With transition-state theory on r²SCAN+rVV10, we obtain for the reaction H2O(g) + H* → OH* + H2(g) (exchange with a surface group; the molecule's H atom bonds to the surface group's H atom, and the rest of the molecule stays on the surface) at a surface In atom on otherwise clean InN(10-10) (1.61 nm² cell) (remark: not checked against measurements) a log10(rate/s⁻¹) per free site from the gas at 1 Torr, 400 °C of 3.3, a log10(rate/s⁻¹) per free site from the gas at 1 Torr, 550 °C of 3.3, a log10(rate/s⁻¹) per free site from the gas at 1 Torr, 700 °C of 3.4, a lg(k/s⁻¹), adsorbed state → TS, at 400 °C of 7.1, a lg(k/s⁻¹), adsorbed state → TS, at 550 °C of 8.2 and a lg(k/s⁻¹), adsorbed state → TS, at 700 °C of 9.0.
Calculations on the reaction N2H4 → NHNH2* + H* (dissociative adsorption) on bare Au(111) (1.16 nm² cell) with transition-state theory on rev-vdW-DF2//r²SCAN+rVV10 (remark: r2SCAN+rVV10 missed its lab check on barriers) yield a log10(rate/s⁻¹) per free site from the gas at 1 Torr, 100 °C of -6.7, a log10(rate/s⁻¹) per free site from the gas at 1 Torr, 200 °C of -4.7, a log10(rate/s⁻¹) per free site from the gas at 1 Torr, 300 °C of -3.3, a log10(rate/s⁻¹) per free site from the gas at 1 Torr, 400 °C of -2.3, a lg(k/s⁻¹), adsorbed state → TS, at 100 °C of -5.2 and a lg(k/s⁻¹), adsorbed state → TS, at 200 °C of -1.3.
With transition-state theory on RPBE//r²SCAN+rVV10, we obtain for the etch step (*Si)Si(OH)3 + H2O(g) → *SiH + Si(OH)4(g) (H2O breaking the last Si-Si back bond; once the site has reacted with 2 H2O) on (110)-oriented silicon in which every top surface atom carries one H atom (simulation box with 1.25 nm² in-plane area) (remark: r2SCAN+rVV10 missed its lab check on barriers) a log10(r/s⁻¹) for barrier crossing per vacant site from the gas at 1 Torr and 25 °C of -17.8, a log10(r/s⁻¹) for barrier crossing per vacant site from the gas at 1 Torr and 250 °C of -9.5 and a log10(r/s⁻¹) for barrier crossing per vacant site from the gas at 1 Torr and 600 °C of -5.0.
With transition-state theory on rev-vdW-DF2//r²SCAN+rVV10, we obtain for the etch step (*O)SiF3 + HCl(g) → *OH + SiClF3(g) (HCl breaking the last Si-O back bond; once the site has reacted with 2 HF) on amorphous SiO2 surface with 1.4 free OH/nm² (Si site, reactant r(Si-F) = 1.56, 1.57, 1.58 Å and r(Si-O) = 1.59 Å, rupture of the 1.59 Å bond, A_cell = 1.45 nm²) (remark: r2SCAN+rVV10 missed its lab check on barriers; one patch of a glass that a learned potential made; one site of one small amorphous model; the surface is metastable, as it has a lower form) a log10(r/s⁻¹) for barrier crossing per vacant site from the gas at 1 Torr and 25 °C of -13.8, a log10(r/s⁻¹) for barrier crossing per vacant site from the gas at 1 Torr and 250 °C of -7.1, a log10(r/s⁻¹) for barrier crossing per vacant site from the gas at 1 Torr and 600 °C of -3.4, a log₁₀[k(25 °C)/s⁻¹] for reaction from the adsorbed complex of -7.7 and a log₁₀[k(250 °C)/s⁻¹] for reaction from the adsorbed complex of 0.3.
Calculations on the reaction MeOH → OMe* + H* (dissociative adsorption) on bare Ge(100)-p(2×2), buckled-dimer reconstruction (slab model with a 1.28 nm² lateral cell) with transition-state theory on HSE06-D3(BJ)//r²SCAN+rVV10 (remark: r2SCAN+rVV10 missed its lab check on barriers) yield a log10(rate/s⁻¹) per free site from the gas at 1 Torr, 100 °C of -0.8, a log10(rate/s⁻¹) per free site from the gas at 1 Torr, 200 °C of -0.5, a log10(rate/s⁻¹) per free site from the gas at 1 Torr, 300 °C of -0.2, a log10(rate/s⁻¹) per free site from the gas at 1 Torr, 400 °C of 0.0, a lg(k/s⁻¹), adsorbed state → TS, at 100 °C of 0.9 and a lg(k/s⁻¹), adsorbed state → TS, at 200 °C of 3.3.
Calculations on the etch step PF3(g) → F (on 1 Ga) + PF2 (on 1 P) (PF3 breaking its P-F bond) on GaP(110) at zero adsorbate coverage (periodic surface cell, 1.25 nm² in area) with transition-state theory on r²SCAN+rVV10 (remark: not checked against measurements) yield a log10(rate/s⁻¹) per free site, from the gas at 1 Torr and 25 °C of -0.2, a log10(rate/s⁻¹) per free site, from the gas at 1 Torr and 250 °C of 0.3, a log10(rate/s⁻¹) per free site, from the gas at 1 Torr and 600 °C of 0.7, a log10 of the rate coefficient in s⁻¹ for crossing the activation barrier from the adsorbed state, 25 °C of 2.4, a log10 of the rate coefficient in s⁻¹ for crossing the activation barrier from the adsorbed state, 250 °C of 6.5 and a log10 of the rate coefficient in s⁻¹ for crossing the activation barrier from the adsorbed state, 600 °C of 8.7.
Calculations on the reaction H(g) + CH3* → CH4(g) (abstraction by a radical) at a surface C atom on otherwise H-covered diamond(001)-2×1 (a neighbouring C bears H, 1.01 nm² cell) with transition-state theory on HSE06-D3(BJ)//r²SCAN+rVV10 (remark: r2SCAN+rVV10 missed its lab check on barriers) yield a log10(rate/s⁻¹) per free site from the gas at 1 Torr, 700 °C of -1.5, a log10(rate/s⁻¹) per free site from the gas at 1 Torr, 900 °C of -0.3 and a log10(rate/s⁻¹) per free site from the gas at 1 Torr, 1100 °C of 0.6.
With transition-state theory on HSE06-D3(BJ)//r²SCAN+rVV10, we obtain for the ligand transfer F* + SiCl2(CH3)2 → Cl* + SiFCl(CH3)2, which hands Cl to a top Hf atom (originally bonded to 6 F) on amorphous HfOF2 (1.39 nm² cell) (remark: r2SCAN+rVV10 missed its lab check on barriers; one site of one small amorphous model; the barrier may be largely the molecule's release from another site) a log10(rate/s⁻¹) per free site, from the gas at 1 Torr and 150 °C of -2.7, a log10(rate/s⁻¹) per free site, from the gas at 1 Torr and 250 °C of -2.2, a log10(rate/s⁻¹) per free site, from the gas at 1 Torr and 350 °C of -1.8, a log10 of the rate coefficient in s⁻¹ for crossing the activation barrier from the adsorbed state, 150 °C of -0.8, a log10 of the rate coefficient in s⁻¹ for crossing the activation barrier from the adsorbed state, 250 °C of 1.6 and a log10 of the rate coefficient in s⁻¹ for crossing the activation barrier from the adsorbed state, 350 °C of 3.3.
Calculations on the etch step (*N)2(*NH)Si(NH2) + HF(g) → (*N)(*NH)SiF(NH2) + *NH (HF breaking the Si-N back bond (to *N)) on a-Si3N4 with 4.3 NH2/nm² and 4.3 NH/nm² (Si site, reactant r(Si-N) = 1.71, 1.71, 1.81, 1.85 Å, rupture of the 1.85 Å bond, A_cell = 1.16 nm²) with transition-state theory on HSE06-D3(BJ)//r²SCAN+rVV10 (remark: r2SCAN+rVV10 missed its lab check on barriers; a higher saddle may lie on the way; its edge-sharing tetrahedra may be unusually reactive; one patch of a glass that a learned potential made; one site of one small amorphous model; the surface is metastable, as it has a lower form) yield a log10(r/s⁻¹) for barrier crossing per vacant site from the gas at 1 Torr and 250 °C of -3.1, a log10(r/s⁻¹) for barrier crossing per vacant site from the gas at 1 Torr and 600 °C of -0.7, a log₁₀[k(25 °C)/s⁻¹] for reaction from the adsorbed complex of -11.8, a log₁₀[k(250 °C)/s⁻¹] for reaction from the adsorbed complex of -1.1 and a log₁₀[k(600 °C)/s⁻¹] for reaction from the adsorbed complex of 4.5.
Calculations on the reaction O-H* + GaI3 → O-GaI2* + HI (first ligand exchange) on hydroxyl-covered β-Ga2O3(010) surface bearing 5.8 terminal and 5.8 bridging OH groups nm⁻² (slab model with a 1.37 nm² lateral cell) with transition-state theory on rev-vdW-DF2//r²SCAN+rVV10 (remark: r2SCAN+rVV10 missed its lab check on barriers; a lower path may exist) yield a log10(rate/s⁻¹) per free site from the gas at 1 Torr, 300 °C of -1.2, a log10(rate/s⁻¹) per free site from the gas at 1 Torr, 400 °C of -1.1, a lg(k/s⁻¹), adsorbed state → TS, at 100 °C of -5.9, a lg(k/s⁻¹), adsorbed state → TS, at 200 °C of -2.0, a lg(k/s⁻¹), adsorbed state → TS, at 300 °C of 0.6 and a lg(k/s⁻¹), adsorbed state → TS, at 400 °C of 2.4.
Calculations on the ligand transfer F* + GeCl4 → Cl* + GeFCl3, which hands Cl to a top La atom (originally bonded to 9 F) on LaF3(0001) slab (periodic surface cell, 1.33 nm² in area) with transition-state theory on RPBE//r²SCAN+rVV10 (remark: r2SCAN+rVV10 missed its lab check on barriers; other bonds change too; the saddle may be that of another motion) yield a log10(rate/s⁻¹) per free site, from the gas at 1 Torr and 150 °C of -11.6, a log10(rate/s⁻¹) per free site, from the gas at 1 Torr and 250 °C of -9.2 and a log10(rate/s⁻¹) per free site, from the gas at 1 Torr and 350 °C of -7.6.
With transition-state theory on HSE06-D3(BJ)//r²SCAN+rVV10, we obtain for the ligand transfer F* + Al(CH3)3 → CH3* + AlF(CH3)2, which hands CH3 to a top Zr atom (originally bonded to 6 F) on β-ZrF4(-111) (1.80 nm² cell) (remark: r2SCAN+rVV10 missed its lab check on barriers; a higher saddle may lie on the way; a lower path may exist; the products lie above the transition state) a log10(rate/s⁻¹) per free site, from the gas at 1 Torr and 150 °C of 4.8, a log10(rate/s⁻¹) per free site, from the gas at 1 Torr and 250 °C of 3.8, a log10(rate/s⁻¹) per free site, from the gas at 1 Torr and 350 °C of 3.2, a log10 of the rate coefficient in s⁻¹ for crossing the activation barrier from the adsorbed state, 150 °C of 8.4, a log10 of the rate coefficient in s⁻¹ for crossing the activation barrier from the adsorbed state, 250 °C of 9.2 and a log10 of the rate coefficient in s⁻¹ for crossing the activation barrier from the adsorbed state, 350 °C of 9.7.
Calculations on the etch step CH3F(g) → CH3 (on 1 O) + F (on 1 Ge) (CH3F breaking its C-F bond) on clean rutile GeO2(110) surface (simulation box with 1.07 nm² in-plane area) with transition-state theory on HSE06-D3(BJ)//r²SCAN+rVV10 (remark: not checked against measurements; sensitive to the slab's thickness) yield a log10(r/s⁻¹) for barrier crossing per vacant site from the gas at 1 Torr and 250 °C of -7.7, a log10(r/s⁻¹) for barrier crossing per vacant site from the gas at 1 Torr and 600 °C of -3.5, a log₁₀[k(25 °C)/s⁻¹] for reaction from the adsorbed complex of -15.2, a log₁₀[k(250 °C)/s⁻¹] for reaction from the adsorbed complex of -3.3 and a log₁₀[k(600 °C)/s⁻¹] for reaction from the adsorbed complex of 3.2.
With transition-state theory on rev-vdW-DF2//r²SCAN+rVV10, we obtain for the reaction H2(g) + CH3* → H* + CH4(g) (exchange with a surface group; the molecule's H atom bonds to the surface group's C atom, and the rest of the molecule stays on the surface) at a surface In atom on otherwise clean InP(111)A (2×2) (neighbouring P atom carrying H, lateral cell area 1.80 nm²) (remark: not checked against measurements) a log10(rate/s⁻¹) per free site from the gas at 1 Torr, 400 °C of -5.9, a log10(rate/s⁻¹) per free site from the gas at 1 Torr, 550 °C of -4.2 and a log10(rate/s⁻¹) per free site from the gas at 1 Torr, 700 °C of -3.1.
With transition-state theory on HSE06-D3(BJ)//r²SCAN+rVV10, we obtain for the reaction O-SiH2(NEt2)* + H2O → O-SiH2(OH)* + HNEt2 (co-reactant's ligand exchange; following O-H* + SiH2(NEt2)2 → O-SiH2(NEt2)* + HNEt2; the grafted Si is bonded to one O of the surface) on hydroxylated monoclinic HfO2(-111) surface with terminal and bridging OH densities of 2.3 and 2.3 nm⁻², respectively (slab model with a 1.31 nm² lateral cell) (remark: r2SCAN+rVV10 missed its lab check on barriers; a higher saddle may lie on the way; the barrier may be largely the molecule's release from another site) a log10(rate/s⁻¹) per free site from the gas at 1 Torr, 300 °C of 3.9, a log10(rate/s⁻¹) per free site from the gas at 1 Torr, 400 °C of 3.6, a lg(k/s⁻¹), adsorbed state → TS, at 100 °C of -0.8, a lg(k/s⁻¹), adsorbed state → TS, at 200 °C of 2.2, a lg(k/s⁻¹), adsorbed state → TS, at 300 °C of 4.1 and a lg(k/s⁻¹), adsorbed state → TS, at 400 °C of 5.5.
With transition-state theory on rev-vdW-DF2//r²SCAN+rVV10, we obtain for the reaction Ga(CH3)3(g) → Ga(CH3)2* + CH3* (dissociative adsorption) at the two atoms of one dimer (bare As and bare As) on β phase of the clean AlAs(001)-c(4×4) surface (central dimer of the block, 1.28 nm² surface cell) (remark: r2SCAN+rVV10 missed its lab check on barriers; a lower path may exist) a log10(rate/s⁻¹) per free site from the gas at 1 Torr, 400 °C of -6.9, a log10(rate/s⁻¹) per free site from the gas at 1 Torr, 550 °C of -5.6, a log10(rate/s⁻¹) per free site from the gas at 1 Torr, 700 °C of -4.6, a lg(k/s⁻¹), adsorbed state → TS, at 400 °C of 2.0, a lg(k/s⁻¹), adsorbed state → TS, at 550 °C of 3.9 and a lg(k/s⁻¹), adsorbed state → TS, at 700 °C of 5.2.
Calculations on the reaction O-InMe(dmp)* + H2O → O-In(OH)(dmp)* + CH4 (co-reactant's ligand exchange; following O-H* + InMe2(dmp) → O-InMe(dmp)* + CH4; the grafted In is bonded to one O and one OH of the surface; dmp = 3-dimethylaminopropyl) on hydroxylated wurtzite ZnO(0001) (5.6 bridging OH nm⁻²) (slab model with a 1.08 nm² lateral cell) with transition-state theory on RPBE//r²SCAN+rVV10 (remark: r2SCAN+rVV10 missed its lab check on barriers; a higher saddle may lie on the way; other bonds change too; the polar slab has an unscreened field; the reference surface relaxed to a lower form) yield a log10(rate/s⁻¹) per free site from the gas at 1 Torr, 200 °C of -3.5, a log10(rate/s⁻¹) per free site from the gas at 1 Torr, 300 °C of -2.5, a log10(rate/s⁻¹) per free site from the gas at 1 Torr, 400 °C of -1.8, a lg(k/s⁻¹), adsorbed state → TS, at 100 °C of 2.2, a lg(k/s⁻¹), adsorbed state → TS, at 200 °C of 4.7 and a lg(k/s⁻¹), adsorbed state → TS, at 300 °C of 6.3.
Calculations on the reaction N2H4(g) → NH2* + NH2* (dissociative adsorption; NH2 goes to the Ga atom and NH2 to the N atom) at two top atoms that face each other across a trough (bare Ga and bare N) on clean (10-10) surface of GaN (slab model with a 1.32 nm² lateral cell) with transition-state theory on HSE06-D3(BJ)//r²SCAN+rVV10 (remark: r2SCAN+rVV10 missed its lab check on barriers) yield a log10(rate/s⁻¹) per free site from the gas at 1 Torr, 700 °C of -1.4, a log10(rate/s⁻¹) per free site from the gas at 1 Torr, 900 °C of -0.7, a log10(rate/s⁻¹) per free site from the gas at 1 Torr, 1100 °C of -0.2, a lg(k/s⁻¹), adsorbed state → TS, at 700 °C of 0.4, a lg(k/s⁻¹), adsorbed state → TS, at 900 °C of 2.9 and a lg(k/s⁻¹), adsorbed state → TS, at 1100 °C of 4.6.
With transition-state theory on HSE06-D3(BJ)//r²SCAN+rVV10, we obtain for the ligand transfer O* + SOBr2 → O-SOBr* + Br*, which hands Br to a top Mo atom (originally bonded to 6 O) on clean α-MoO3(010) (periodic surface cell, 1.29 nm² in area) (remark: not checked against measurements; a higher saddle may lie on the way; a lower path may exist; the slab may be too thin) a log10(rate/s⁻¹) per free site, from the gas at 1 Torr and 150 °C of -15.3, a log10(rate/s⁻¹) per free site, from the gas at 1 Torr and 250 °C of -12.4, a log10(rate/s⁻¹) per free site, from the gas at 1 Torr and 350 °C of -10.4, a log10 of the rate coefficient in s⁻¹ for crossing the activation barrier from the adsorbed state, 150 °C of -7.5, a log10 of the rate coefficient in s⁻¹ for crossing the activation barrier from the adsorbed state, 250 °C of -3.8 and a log10 of the rate coefficient in s⁻¹ for crossing the activation barrier from the adsorbed state, 350 °C of -1.3.
With transition-state theory on HSE06-D3(BJ)//r²SCAN+rVV10, we obtain for the reaction AsH3(g) + Cl* → AsH2* + HCl(g) (exchange with a surface group; the molecule's H atom bonds to the surface group's Cl atom, and the rest of the molecule stays on the surface) at a surface In atom at the trench's edge on otherwise clean InAs(001)-β2(2×4) (a neighbouring As bears H, 2.96 nm² cell) (remark: not checked against measurements; the barrier may be largely the molecule's release from another site) a log10(rate/s⁻¹) per free site from the gas at 1 Torr, 400 °C of -2.7, a log10(rate/s⁻¹) per free site from the gas at 1 Torr, 550 °C of -1.7, a log10(rate/s⁻¹) per free site from the gas at 1 Torr, 700 °C of -0.9, a lg(k/s⁻¹), adsorbed state → TS, at 400 °C of 1.5, a lg(k/s⁻¹), adsorbed state → TS, at 550 °C of 3.5 and a lg(k/s⁻¹), adsorbed state → TS, at 700 °C of 4.9.
With transition-state theory on r²SCAN+rVV10, we obtain for the etch step H(g) → H (on the site's own C), with the surface's Si-C (the named bond) parted, which frees CH4 (the first reaction of H• near the C-Si back bond of (*Si)CH3; once the site has reacted with 2 H2) on 4H-SiC(000-1) surface with each topmost C atom terminated by one H atom (simulation box with 0.98 nm² in-plane area) (remark: this method missed its lab check on barriers; another bond may react more easily; on the hexagonally stacked one of this polytype's two terraces; semilocal DFT tends to lower or remove radicals' barriers) a log10(r/s⁻¹) for barrier crossing per vacant site from the gas at 1 Torr and 25 °C of 2.1, a log10(r/s⁻¹) for barrier crossing per vacant site from the gas at 1 Torr and 250 °C of 3.5 and a log10(r/s⁻¹) for barrier crossing per vacant site from the gas at 1 Torr and 600 °C of 4.3.
With transition-state theory on HSE06-D3(BJ)//r²SCAN+rVV10, we obtain for the reaction Si-H* + SiCl4 → Si-SiCl3* + HCl (ligand exchange on a hydrogen-ended surface) on Si0.5Ge0.5(100)-(2×1):H surface (one H per dimer atom) (slab model with a 1.22 nm² lateral cell) (remark: not checked against measurements; one random arrangement of the alloy) a log10(rate/s⁻¹) per free site from the gas at 1 Torr, 100 °C of -17.9, a log10(rate/s⁻¹) per free site from the gas at 1 Torr, 200 °C of -13.6, a log10(rate/s⁻¹) per free site from the gas at 1 Torr, 300 °C of -10.8, a log10(rate/s⁻¹) per free site from the gas at 1 Torr, 400 °C of -8.8, a lg(k/s⁻¹), adsorbed state → TS, at 100 °C of -12.4 and a lg(k/s⁻¹), adsorbed state → TS, at 200 °C of -7.1.
With transition-state theory on r²SCAN+rVV10, we obtain for the etch step *Y + *OH + HCl(g) → *Y-Cl + H2O(g) (HCl turning OH into H2O; once the site has reacted with 1 HCl) on bare bixbyite Y2O3(111) (1.94 nm² cell) (remark: not checked against measurements) a log10(r/s⁻¹) for barrier crossing per vacant site from the gas at 1 Torr and 25 °C of 0.4, a log10(r/s⁻¹) for barrier crossing per vacant site from the gas at 1 Torr and 250 °C of 1.5, a log10(r/s⁻¹) for barrier crossing per vacant site from the gas at 1 Torr and 600 °C of 2.1, a log₁₀[k(25 °C)/s⁻¹] for reaction from the adsorbed complex of 4.5, a log₁₀[k(250 °C)/s⁻¹] for reaction from the adsorbed complex of 7.7 and a log₁₀[k(600 °C)/s⁻¹] for reaction from the adsorbed complex of 9.4.
Calculations on the etch step CF4(g) → CF3 (on 3 Mo) + F (on 1 Mo) (CF4 breaking its C-F bond) on bare β-Mo2N(001) (1.44 nm² cell) with transition-state theory on r²SCAN+rVV10 (remark: not checked against measurements; its electronic state is in doubt; r2SCAN+rVV10's magnetism here may be an artefact; the surface is metastable, as it has a lower form) yield a log10(rate/s⁻¹) per free site, from the gas at 1 Torr and 25 °C of -8.7, a log10(rate/s⁻¹) per free site, from the gas at 1 Torr and 250 °C of -3.5, a log10(rate/s⁻¹) per free site, from the gas at 1 Torr and 600 °C of -0.5, a log10 of the rate coefficient in s⁻¹ for crossing the activation barrier from the adsorbed state, 25 °C of -2.9, a log10 of the rate coefficient in s⁻¹ for crossing the activation barrier from the adsorbed state, 250 °C of 3.9 and a log10 of the rate coefficient in s⁻¹ for crossing the activation barrier from the adsorbed state, 600 °C of 7.6.
With transition-state theory on rev-vdW-DF2//r²SCAN+rVV10, we obtain for the etch step SF6(g) → F (on 3 Co) + SF5 (on 2 Co), where the SF5 is held only through its F, with no bond from its S to the surface (SF6 breaking its S-F bond) on adsorbate-free Co(0001) (periodic surface cell, 0.84 nm² in area) (remark: not checked against measurements; a lower path may exist) a log10(rate/s⁻¹) per free site, from the gas at 1 Torr and 25 °C of 4.6, a log10(rate/s⁻¹) per free site, from the gas at 1 Torr and 250 °C of 4.3 and a log10(rate/s⁻¹) per free site, from the gas at 1 Torr and 600 °C of 4.4.
With transition-state theory on ωB97M-V//r²SCAN+rVV10, we obtain for the reaction AsH3(g) → AsH2* + H* (dissociative adsorption; AsH2 goes to the Ga atom and H to the N atom) at two bonded surface atoms (bare Ga and bare N) on clean (110) surface of GaAs (slab model with a 1.35 nm² lateral cell) (remark: r2SCAN+rVV10 missed its lab check on barriers) a log10(rate/s⁻¹) per free site from the gas at 1 Torr, 400 °C of -0.3, a log10(rate/s⁻¹) per free site from the gas at 1 Torr, 550 °C of 0.3, a log10(rate/s⁻¹) per free site from the gas at 1 Torr, 700 °C of 0.8, a lg(k/s⁻¹), adsorbed state → TS, at 400 °C of 5.2, a lg(k/s⁻¹), adsorbed state → TS, at 550 °C of 6.6 and a lg(k/s⁻¹), adsorbed state → TS, at 700 °C of 7.6.
Calculations on the etch step *AlCl2 + HCl(g) → *AlCl2-Cl + H (on 1 O) (HCl splitting its H-Cl bond; once the site has reacted with 2 HCl) on amorphous Al2O3 (bare surface) (at a site with one Al that starts bonded to O at 1.84, O at 1.87, O at 1.90, Cl at 2.12 and Cl at 2.39 Å, 1.11 nm² cell) with transition-state theory on rev-vdW-DF2//r²SCAN+rVV10 (remark: not checked against measurements; a barrierless path may exist; a higher saddle may lie on the way; a lower path may exist; one patch of a glass that a learned potential made) yield a log10(r/s⁻¹) for barrier crossing per vacant site from the gas at 1 Torr and 250 °C of 3.1, a log10(r/s⁻¹) for barrier crossing per vacant site from the gas at 1 Torr and 600 °C of 2.8, a log₁₀[k(25 °C)/s⁻¹] for reaction from the adsorbed complex of 1.2, a log₁₀[k(250 °C)/s⁻¹] for reaction from the adsorbed complex of 6.0 and a log₁₀[k(600 °C)/s⁻¹] for reaction from the adsorbed complex of 8.5.
Calculations on the etch step Br2(g) → Br (on 1 S) + Br (on 2 Zn) (Br2 breaking its Br-Br bond) on bare zinc-blende ZnS(110) (1.22 nm² cell) with transition-state theory on RPBE//r²SCAN+rVV10 (remark: not checked against measurements; a lower path may exist) yield a log10(rate/s⁻¹) per free site, from the gas at 1 Torr and 600 °C of -0.4.
Calculations on the ligand transfer F* + B(CH3)3 → CH3* + BF(CH3)2, which hands CH3 to a top Al atom (originally bonded to 5 F) on α-AlF3(11-20) (1.39 nm² cell) with transition-state theory on r²SCAN+rVV10 (remark: this method missed its lab check on barriers; the products lie above the transition state) yield a log10(rate/s⁻¹) per free site, from the gas at 1 Torr and 150 °C of 2.5, a log10(rate/s⁻¹) per free site, from the gas at 1 Torr and 250 °C of 2.0, a log10(rate/s⁻¹) per free site, from the gas at 1 Torr and 350 °C of 1.7, a log10 of the rate coefficient in s⁻¹ for crossing the activation barrier from the adsorbed state, 150 °C of 8.9, a log10 of the rate coefficient in s⁻¹ for crossing the activation barrier from the adsorbed state, 250 °C of 9.9 and a log10 of the rate coefficient in s⁻¹ for crossing the activation barrier from the adsorbed state, 350 °C of 10.6.
Calculations on the reaction O-SnBr3* + H2O → O-SnBr2(OH)* + HBr (co-reactant's ligand exchange; following O-H* + SnBr4 → O-SnBr3* + HBr; the grafted Sn is bonded to one O and one OH of the surface) on hydroxylated rutile SnO2(110) with 4.7 terminal OH and 4.7 bridging OH per nm² (slab model with a 1.29 nm² lateral cell) with transition-state theory on HSE06-D3(BJ)//r²SCAN+rVV10 (remark: r2SCAN+rVV10 missed its lab check on barriers; sensitive to the slab's thickness; the products lie above the transition state) yield a log10(rate/s⁻¹) per free site from the gas at 1 Torr, 100 °C of -2.5, a log10(rate/s⁻¹) per free site from the gas at 1 Torr, 200 °C of -1.6, a log10(rate/s⁻¹) per free site from the gas at 1 Torr, 300 °C of -1.1, a log10(rate/s⁻¹) per free site from the gas at 1 Torr, 400 °C of -0.6, a lg(k/s⁻¹), adsorbed state → TS, at 100 °C of 0.1 and a lg(k/s⁻¹), adsorbed state → TS, at 200 °C of 2.7.